formula  symmetry  system  method  remark  result
anatase TiO$_2$  No. 141  complex formed by an Al dopant on a Ti site and a N dopant on an O site (Al$_\text{Ti}$–N$_\text{O}$), most stable geometry for each charge state  HSE06  an unsure charge correction; not checked against measurements  ΔE^f (q = +4, E$_F$ = E$_v$, hydrostatic, ΔV/V$_0$ = +1.5%) -357 meV; strain-induced shift in formation energy under +2% in-plane biaxial strain on (001), q = +4, E$_F$ = E$_{VBM}$ -438 meV; formation energy at +1% strain under [100] uniaxial stress relative to the unstrained crystal, charge state +4, energetically most favourable orientation, Fermi level at the valence band maximum -160 meV
GaAs  -  complex formed by an As antisite on the Ga site and a missing Ga atom (As$_\text{Ga}$–v$_\text{Ga}$), most stable geometry for each charge state  HSE06  a charge isn't stable at this strain  ΔE^f (q = -2, E$_F$ = E$_v$, hydrostatic, ΔV/V$_0$ = +1.5%) 60 meV; ΔE$_f$ at +2% biaxial strain in the (001) plane, lowest-energy defect orientation, q = -2, E$_F$ = E$_{VBM}$ -231 meV
monoclinic HfO2  P21/c  F on O's site next to Si on Hf's site, in its lowest form at each charge  HSE06  the supercell may bias an open shell's anisotropy; a charge isn't stable at this strain; not checked against measurements  ΔE^f (q = 0, hydrostatic, ΔV/V$_0$ = +1.5%) -37 meV; strain-induced shift in formation energy under -2% in-plane biaxial strain on (001), charge state q = 0 -100 meV; strain-induced shift in formation energy under +2% in-plane biaxial strain on (001), charge state q = 0 10 meV; strain-induced shift in formation energy for charge state q = 0, uniaxial stress along [100], ε = +1% -13 meV
Si  -  complex formed by a lattice vacancy and O at an interstitial site (v$_\text{Si}$–O$_\text{i}$), most stable geometry for each charge state  HSE06  -  ΔE^f (q = +1, E$_F$ = E$_v$, hydrostatic, ΔV/V$_0$ = +1.5%) 36 meV; formation energy at +1% strain under [110] uniaxial stress relative to the unstrained crystal, charge state +1, energetically most favourable orientation, Fermi level at the valence band maximum 19 meV
α-Al$_2$O$_3$  No. 167  Zn dopant on an Al site (Zn$_\text{Al}$), most stable geometry for each charge state  HSE06  the supercell may bias an open shell's anisotropy; it may have changed its form; not checked against measurements  ΔE^f (q = 0, hydrostatic, ΔV/V$_0$ = +1.5%) -119 meV; strain-induced shift in formation energy under +2% in-plane biaxial strain on (001), charge state q = 0 -321 meV
zinc-blende Si$_{0.5}$Ge$_{0.5}$  No. 216  Ta dopant on a Si site (Ta$_\text{Si}$), ordered alloy, ground-state structure in each charge state  HSE06  a charge isn't stable at this strain; not checked against measurements  ΔE^f (q = +1, E$_F$ = E$_v$, hydrostatic, ΔV/V$_0$ = +1.5%) 24 meV; ΔE$_f$ at +2% biaxial strain in the (001) plane, lowest-energy defect orientation, q = +1, E$_F$ = E$_{VBM}$ 102 meV